Formula  Space group  Case  Functional  Remark  Result
orthorhombic B4 Ir5 La2  Fmmm  Ag<sub>Ir</sub> (site 2 of 3), 1 in 15  MACE-MPA-0 (machine-learned potential)  -  substitution energy E<sub>sub</sub> 1.9 eV
TaPd3  Pmmn  (001) surface, 4.8 Å film  MS-PBEl  doubtful: it includes the strain energy of another functional's geometry  surface energy γ 1.7 J/m²